Computed values

Co10AgPd3 (Pm); MACE-MPA-0 (machine-learned potential); formation energy 0.14 eV per atom
(100)-oriented La2Bi surface (I4/mmm), film 9.3 angstroms in thickness; AM05; density of states within about 0.2 eV of the Fermi level 1.364 states/eV per atom